DFT-r2SCAN run on FInRa2Sb2 (P42/mcm), (100) surface plane finished: ionization energy = 3.53 eV
r2SCAN+rVV10 run on BrInPb2Te2 (Cmcm), (010) surface plane finished: ionization energy = 3.84 eV
DFT-r2SCAN run on CSi (Cmc21), (310) surface plane finished: ionization energy = 5.55 eV; vs experiment: CSi (phase not stated): ionisation energy = 6.5 eV (approximate value)
DFT-r2SCAN run on BaCa4S5 (I4/mmm), (110) surface plane finished: ionization energy = 4.44 eV
r2SCAN+rVV10 run on In2S3SeTl2 (Fmm2), (100) surface plane finished: ionization energy = 4.80 eV
r2SCAN+rVV10 run on Cd14SnTe16 (I-42m), (110) surface finished: ionization energy = 5.13 eV
DFT-r2SCAN run on LiCu3ZnSi2S7 (Cc), (010) surface finished: ionization energy = 4.33 eV
DFT-r2SCAN run on Al2BeO4 (Fd-3m), (100) surface plane finished: ionization energy = 6.95 eV